DD-RSH-CAM gives Mg at an interstitial site in ZB AsGa (remark: a lower state may be missing; spin-orbit coupling matters here, and is left out; a less sure level; may be too deep; this method missed its lab check) a transition level above valence band (+2/+1) of 1.48 eV and a transition level below conduction band (+2/+1) of 0.09 eV.

ωB97M-V/C-PCM//B3LYP-D4 gives the aqueous cleavage of the Si-O bond of Si(OH)3-OB(OH)3⁻ (a cluster model of borosilicate glass) by F⁻ (3 extra explicit H2O, [etchant] = 1 M, associative pathway) (remark: this method missed its lab check; continuum solvation is poor at so high a charge) a Gibbs energy of the reactant complex relative to the separated reactants (25 °C) of 11.6 kJ/mol, a Gibbs energy of the first transition state relative to the separated reactants (Si-F forms, 25 °C) of 54.1 kJ/mol, a Gibbs energy of the first intermediate relative to the separated reactants (adduct, 25 °C) of 49.8 kJ/mol, a Gibbs energy of the second intermediate relative to the separated reactants (adduct, 25 °C) of 63.8 kJ/mol, a Gibbs energy of the third transition state relative to the separated reactants (Si-O breaks, 25 °C) of 73.9 kJ/mol and a Gibbs energy of the product complex relative to the separated reactants (25 °C) of 33.7 kJ/mol.

ωB97M-V//ωB97X-D3(BJ) predicts that the gas-phase dissociative electron attachment e⁻ + Mo(NMe2)2 → Mo(NMe2) + NMe2⁻ (remark: not checked against measurements) has a thermochemical threshold energy at 0 K of 2.65 eV.

r2SCAN gives F_O in amorphous In-Ga-Zn-O (In:Ga:Zn = 2:1:3) (O site, original bond lengths Ga–O 1.86 Å, Zn–O 1.99 and 2.07 Å, In–O 2.24 Å) (remark: a learned potential made the glass; not checked against measurements; one site in one model) a reaction energy of filling the O vacancy (negative if favourable) (from ½F2, charge 0 when empty and +1 when filled, Fermi level at the conduction band minimum) of -3.81 eV.

a collision-limit estimate on ωB97M(2)//PBE0-D3(BJ) predicts that the gas-phase reaction Ni(CO)3(PH3) → Ni(CO)3 + PH3 (remark: not checked against measurements) has a log10 of an upper bound on the high-pressure rate constant in s⁻¹ (200 °C) of 2.5, a log10 of an upper bound on the high-pressure rate constant in s⁻¹ (300 °C) of 5.1 and a log10 of an upper bound on the high-pressure rate constant in s⁻¹ (400 °C) of 7.0.

r2SCAN gives vacant O site in amorphous InGaZnO4 (270 K/ps quench) (averaged over O sites coordinated by 3 Ga) (remark: a learned potential made the glass; not checked against measurements) an energy relative to the average O site (charge +2) of -0.18 eV.

ωB97M-V/C-PCM//B3LYP-D4 with no outer waters predicts that [Ca(H2O)9]²⁺ + NO3⁻ = [Ca(NO3)(H2O)6]⁺ + 3 H2O (aqueous) (ligand, in any protonation state: nitrate) (remark: the same calculation in ωB97M-V/SMD missed its lab check) has a log10 of the binding constant at 25 °C of 4.8.

optB88-vdW//rev-vdW-DF2 predicts that the reaction Si2H6* → 2 SiH3* on Si-terminated NbSi2(10-12) (remark: not checked against measurements) has a reaction energy (each species adsorbed separately) of -1.01 eV.

rev-vdW-DF2//r2SCAN+rVV10 predicts that the reaction Hf(CH3CN)* + 4 F* → Hf vacancy + HfF4(CH3CN)(g) at a top Hf atom (originally bonded to already come out onto the surface, 6.3 Å from its site, and has 6 F) on surface-fluorinated monoclinic HfO2(-111) (F coverage: 18.3 atoms/nm²) (reconstructed surface, 1.31 nm² cell) (remark: not checked against measurements; the surface has many rebuilt forms, and lower ones may exist; the surface is metastable, as it has a lower form) has a desorption energy of the etch product of 2.47 eV.

HSE06 gives Ir at an interstitial site in beta-N4Si3 (most favourable atomic arrangement for each defect charge) (remark: not checked against measurements) a lowest principal value of the elastic dipole (positive if it expands the crystal) (charge -1, Fermi level at the valence band top) of -6.4 eV, a middle principal value of the elastic dipole (positive if it expands the crystal) (charge -1, Fermi level at the valence band top) of 13.2 eV and a highest principal value of the elastic dipole (positive if it expands the crystal) (charge -1, Fermi level at the valence band top) of 15.9 eV.

r2SCAN-D4//ωB97X-D3(BJ) predicts that the gas-phase dissociative electron attachment e⁻ + NbH2 → NbH + H⁻ (remark: not checked against measurements) has a thermochemical threshold energy at 0 K of 1.94 eV.

r2SCAN predicts that polar Pca2₁ ZrO2 containing La on 6.25% of cation sites together with compensating O-site vacancies on 1.56% of O sites ((111) film, εxx = εyy = +2%, single SQS cell (Zr30La2O63)) (remark: not checked against measurements) has a lattice constant a of 5.361 Å, a lattice constant b of 5.142 Å and a lattice constant c of 5.173 Å.

rev-vdW-DF2//r2SCAN+rVV10 predicts that the reaction Ga* + 3 F* + 2 CO(g) → Ga vacancy + GaF3(CO)2(g) at a top Ga atom (originally bonded to 3 F and 2 O) on fluorinated β-Ga2O3 (010) surface with an F coverage of 11.6 nm⁻² (cell area 1.37 nm²) (remark: not checked against measurements; the surface is metastable, as it has a lower form) has an overall reaction energy per atom removed of 3.19 eV.

scalar-relativistic PBE0 gives the N + S system (two neutral atoms in free space) (b = 0 trajectory on the lowest electronic state found, as a function of relative translational energy) (remark: not checked against measurements) a distance of closest approach (at 1 eV) of 1.166 Å, a distance of closest approach (at 3 eV) of 1.131 Å, a distance of closest approach (at 10 eV) of 1.048 Å, a distance of closest approach (at 30 eV) of 0.921 Å, a distance of closest approach (at 100 eV) of 0.731 Å and a distance of closest approach (at 300 eV) of 0.505 Å.

r2SCAN+rVV10 gives adsorbed F2 on the distorted bare c-TaN(100) surface (coverage 0.65 per nm², reacted: split into 2 × F (on Ta), 1 F-F bond opened) (remark: this method missed its lab check; the thin slab distorts; the surface is metastable, as it has a lower form) a reactive adsorption energy from the gas (negative if exothermic) of -10.01 eV.

r2SCAN-D4/SMD//B3LYP-D4 predicts that the aqueous cleavage of the Si-O bond of SiF2-O in the ring SiF2O(SiH2O)2 (a cluster model of strained SiO2) by acid hydrolysis with H3O⁺ (3 added explicit waters, c(etchant) = 1 mol/L, associative path instead of the lowest path located) (remark: this method missed its lab check; probably too high, as the hydronium must stay beside the bond) has a Gibbs energy barrier at 25 °C (largest rise from the reactants or any minimum reached first) of 75.4 kJ/mol.

harmonic transition-state theory on RPBE//rev-vdW-DF2 gives the reaction CH3I* → CH3* + I* on Ru(0001) a log10 of the forward rate constant in s⁻¹ (200 °C) of 7.1, a log10 of the forward rate constant in s⁻¹ (300 °C) of 8.0, a log10 of the forward rate constant in s⁻¹ (400 °C) of 8.6, a log10 of the backward rate constant in s⁻¹ (300 °C, per site at unit coverages) of -5.6 and a log10 of the reaction probability per collision from the gas (300 °C) of -3.5.

transition-state theory on ωB97M-V//r2SCAN+rVV10 gives the reaction Si2H6 → SiH2(SiH3)* + H* (opening one of the surface's Si-Si bonds) on H-passivated Si(100)-2×1 with each dimer atom bonded to one H (supercell area 1.18 nm², p_gas = 10 Pa) (remark: r2SCAN+rVV10 missed its lab check on sticking probabilities; with estimated vibrations) a log10 of the rate constant of the reaction from the adsorbed state in s⁻¹ (250 °C) of -10.2.

r2SCAN predicts that an O atom (bonded to 4 Zn; 2.69 Å from the defect) at an O vacancy (charge +2; the missing O was bonded to 1 Ga and 3 Zn; nearest metals Zn at 2.3 Å, Zn at 2.4 Å, Ga at 2.7 Å, Zn at 2.7 Å and Zn at 3.2 Å) in amorphous gallium zinc oxide with an atomic Ga:Zn ratio of 1:5 (remark: not checked against measurements; a learned potential made the glass; without the cell's charged background, about 0.2 eV higher per unit of positive charge; with the core hole its sign may differ) has an initial-state O 1s binding-energy shift (relative to its element's mean in the defect-free film) of 0.13 eV and an initial-state O 1s binding-energy shift (relative to the same atom without the defect) of 0.36 eV.

HSE06 predicts that HfMo2 (P63/mmc) (r²SCAN geometry) has a product ρλ of resistivity and mean free path (constant mean free path, along a) of 15.7 ×10⁻¹⁶ Ω m², a product ρλ of resistivity and mean free path (constant mean free path, along c) of 18.1 ×10⁻¹⁶ Ω m² and a product ρλ of resistivity and mean free path (constant mean free path, from the conductivity's mean over directions) of 16.5 ×10⁻¹⁶ Ω m².

r2SCAN ΔSCF on r2SCAN+rVV10 geometries gives a C atom (bonded to H and 2 C, and to Ti of the surface; C-C 1.48 Å, C-surface Ti 2.26 Å) of intact adsorbed pyridine on clean TiN(100) slab (surface concentration Γ = 0.86 nm⁻²) (remark: its lab check passed, but had no case like this) a core-level C 1s binding energy (from the Fermi level, calibrated to one measured line) of 283.89 eV.

r2SCAN+rVV10 predicts that an unsupported (101) slab of rutile GeO2 (space group P42/mnm) containing 6 cation layers (cell: 2×1, cell area: 46 Å², H2O uptake: 2 per face per cell) (remark: not checked against measurements) has an energy relative to the bulk rutile (P42/mnm) phase and free H2O at 0 K of 172.7 meV per cation.

a mean-field microkinetic model on RPBE//rev-vdW-DF2 (worse than guessing on published processes) predicts that thermal ALD of Rh on Rh(211) using Rh(CH2CHCH2)(CO)2 and O2 (doses: 10 Pa for 2 s then 100 Pa for 10 s, with 5 s purges) (remark: this model missed its lab check; every site acts as a step edge in the model; the precursor already loosens a ligand as it lands; the model has no sink for the precursor's carbon, so any that stays limits growth; saturation is unsure, as dense layers rebuild the surface; unlimited, CVD-like growth from an endless supply of gas, with solid C favoured) has a net Rh growth per cycle (300 °C) of 34 atoms/nm².

rev-vdW-DF2 predicts that ring-opening reaction of cyclo[C(C)CCHCHCH]* to adsorbed CCHCHCHCC over Ir(211) (remark: this method missed its lab check) has an activation barrier from the adsorbed reactant of 1.22 eV.